WC gives the (11-20) surface of HgMgTe2 (space group R3m) (9.2 Å film) an ionization potential of 5.43 eV.
vdW-DF2 predicts that an yttrium dopant on a niobium site (6-fold site) in Nb$_{3}$B$_{2}$ (space group P4/mbm, no. 127) (1 out of 18) has an electronic density of states near the Fermi level (within about 0.4 eV) of 0.391 states/eV per atom.
MS1 gives hexagonal TiB$_{2}$ an electronic density of states near the Fermi level (within about 0.4 eV) of 0.138 states/eV per atom.
hybrid DFT (HSE06) gives the (100) facet of SrLa$_{7}$ (space group Immm, no. 71) (film thickness 5.5 Å) (remark: doubtful: it includes the strain energy of another functional's geometry) a surface energy of 0.74 J m⁻².
hybrid DFT (HSE06) predicts that Mg$_{6}$Pt$_{5}$Ag (space group P2/m, no. 10) has a calculated band gap of 0.00 eV.
DFT (r2SCAN) gives a neutral Pb interstitial in Pd3Pb2Se2 (space group R-3m) (28-atom cell) a maximum host-atom displacement Δr$_{max}$ of 2.598 angstrom.
hybrid DFT (HSE06) gives a neutral Al-on-Zn antisite in Zn3Al2S5Se (space group R3) (33-atom cell) a calculated largest E$_{g}$ near the Fermi energy of 3.217 eV and a calculated ε(lowest unoccupied) − ε(highest occupied) of 0.000 eV.
DFT (PBEsol) gives the (110) facet of SrReO$_{3}$ (space group C2/m, no. 12) (film thickness 15.6 Å) a surface energy of 0.78 J m⁻².